DFT results

N1 Nb1 Zr1 in P4/mmm by r2SCAN -> formation energy from the elements -1.28 eV atom⁻¹
Mn2FeSi6 in P4/mmm by r2SCAN -> formation energy from the elements -0.20 eV atom⁻¹
Ge3 Pt4 Si1 Te4 in R3 by r2SCAN+rVV10 -> formation energy from the elements -0.49 eV atom⁻¹
diamminecadmium chloride in Cmm2 by r2SCAN+rVV10 -> formation energy from the elements -0.74 eV atom⁻¹; vs measured: Cd(NH3)2Cl2 (Cmmm): formation enthalpy = -152 kcal/mol (298 K)
In2 Ni3 S2 in R3̄m by r2SCAN -> formation energy from the elements -0.49 eV atom⁻¹
calcium hafnate in Cmcm by r2SCAN -> formation energy from the elements -3.59 eV atom⁻¹; vs measured: CaHfO3 (Pnma): formation enthalpy = -433 kcal/mol (298 K)
Bi1 O6 Pd1 Sb1 in P312 by vdW-DF-cx -> formation energy from the elements -1.12 eV atom⁻¹
Ni1 Pt2 V1 in Pmmn by r2SCAN -> formation energy from the elements -0.50 eV atom⁻¹
K4Sn2Sb2BrCl in R3m by HSE06+D3 -> formation energy from the elements -1.06 eV atom⁻¹
mercury(II) metavanadate in Pbca by r2SCAN+D4 -> formation energy from the elements -2.09 eV atom⁻¹
Ag2 Na1 S3 Se1 Ta1 in Pmn2₁ by r2SCAN+rVV10 -> formation energy from the elements -0.75 eV atom⁻¹
Ag1 Np1 O4 in P2₁/c by r2SCAN -> formation energy from the elements -2.00 eV atom⁻¹
CsBa5Ta4Nb2O18 in P4/mmm by r2SCAN -> formation energy from the elements -3.08 eV atom⁻¹
LiPd4O5 in P42/mmc by r2SCAN -> formation energy from the elements -0.77 eV atom⁻¹
Au1 Cu3 Sc8 Tc4 in Pm3̄m by r2SCAN -> formation energy from the elements -0.32 eV atom⁻¹
Al4 O9 Rh2 in P6₃/mmc by HSE06 -> formation energy from the elements -2.36 eV atom⁻¹